Simulation summary

Within RPBE//r2SCAN+rVV10, the etch step (*O)2SiF2 + HF(g) + NH3(g) → (*O)SiF3 + *OH + NH3(g) (HF breaking the Si-O back bond, with NH3 as the proton's relay; once the site has reacted with 1 HF) on α-cristobalite SiO₂(101) with a surface NH₂ density of 4.9 nm⁻² (1.63 nm² surface cell) (remark: r2SCAN+rVV10 missed its lab check on barriers; the products lie above the transition state; the saddle covers only part of the step; the surface is metastable, as it has a lower form) is found to have an E_a (from the adsorbed state) of 0.42 eV and a transition-state energy relative to the separated reactants of -0.06 eV.